DFT results

MnBa3N3 (P63/m, #176) / PET-OMat-S (machine-learned potential) / average volume per atom: 23.7 Å3/atom
NiMgP (P4/nmm, #129) / r2SCAN+rVV10 / average volume per atom: 13.9 Å3/atom
Cu2ScYO2TeSe (Imm2, #44) / r²SCAN / average volume per atom: 16.8 Å3/atom
V3Ti2C4 (C2/m, #12) / PBEsol / average volume per atom: 10.0 Å3/atom